r2SCAN gives a H<sub>i</sub> center in CsCl-type LuPd (Pm-3m) a binding energy E<sub>b</sub> of one inserted H atom of 0.18 eV, a relaxation volume of one H interstitial of 2.4 Å³ and a change in the cell's net magnetic moment due to a single hydrogen interstitial of 0.00 μ_B. r2SCAN gives a H<sub>i</sub> center in Ca<sub>3</sub>Ni<sub>8</sub>Rh (R-3m) a binding energy E<sub>b</sub> of one inserted H atom of 0.40 eV, a relaxation volume of one H interstitial of 3.0 Å³ and a change in the cell's net magnetic moment due to a single hydrogen interstitial of -0.35 μ_B.